Within LAK on r2SCAN geometries, a Zn atom (bonded to 4 O; 3.30 Å from the defect) at interstitial H (charge +1; as a hydroxyl; nearest metals Ga at 2.5 Å, Zn at 2.7 Å, In at 2.9 Å, Ga at 3.0 Å and In at 3.0 Å) in low-density amorphous InGaZnO₄ (5.24 g/cm³) (remark: such values missed their lab check; a learned potential made the glass) is found to have a quadrupole coupling C_Q of ⁶⁷Zn of -24.7 MHz.